TaGe in F-43m, no. 216 was studied in PBE (remark: without LO-TO splitting), where its top optical phonon equals 233 cm⁻¹.
Within PBEsol, Y2PbZrO6 in R32, no. 155 is found to have a lattice constant a of 5.904 Å, a lattice constant c of 14.52 Å, a density of 6.501 g/cm³ and a mean distance to the nearest neighbour of 2.105 Å.